At the transition-state theory on rev-vdW-DF2//r²SCAN+rVV10 level, the etch step (*O)SiF3 + CH3F(g) → *OCH3 + SiF4(g) (CH3F breaking the last Si-O back bond; once the site has reacted with 2 HF) on non-crystalline SiO2 bearing 4.1 fluorine atoms per nm² (initial d(Si-F) = 1.56, 1.57, 1.57 Å and d(Si-O) = 1.60 Å at the reacting Si, 1.60 Å bond broken, cell area 1.45 nm²) (remark: r2SCAN+rVV10 missed its lab check on barriers; one patch of a glass that a learned potential made; one site of one small amorphous model; the surface is metastable, as it has a lower form) shows a log10 of the elementary-step rate per free surface site in s⁻¹ from the gas at p = 1 Torr and T = 25 °C of -39.8, a log10 of the elementary-step rate per free surface site in s⁻¹ from the gas at p = 1 Torr and T = 250 °C of -22.4, a log10 of the elementary-step rate per free surface site in s⁻¹ from the gas at p = 1 Torr and T = 600 °C of -12.9, a log10 of the rate constant in s⁻¹ for passage from the adsorbed state through the TS at 25 °C of -35.3, a log10 of the rate constant in s⁻¹ for passage from the adsorbed state through the TS at 250 °C of -15.9 and a log10 of the rate constant in s⁻¹ for passage from the adsorbed state through the TS at 600 °C of -5.4.
At the transition-state theory on HSE06-D3(BJ)//r²SCAN+rVV10 level, the reaction SbH3(g) → SbH2* + H* (dissociative adsorption) at the two atoms of one dimer (bare Ge and bare Ge) on bare germanium (001) wafer surface, 2×1 reconstructed (2.56 nm² surface cell) (remark: r2SCAN+rVV10 missed its lab check on barriers; a barrierless path may exist) shows a common logarithm of the barrier-crossing frequency per free site, in s⁻¹, from the gas at 1 Torr and 400 °C of 4.4, a common logarithm of the barrier-crossing frequency per free site, in s⁻¹, from the gas at 1 Torr and 500 °C of 4.2, a common logarithm of the rate constant in s⁻¹ for the adsorbed reactant to cross the barrier at 300 °C of 6.6, a common logarithm of the rate constant in s⁻¹ for the adsorbed reactant to cross the barrier at 400 °C of 7.5 and a common logarithm of the rate constant in s⁻¹ for the adsorbed reactant to cross the barrier at 500 °C of 8.1.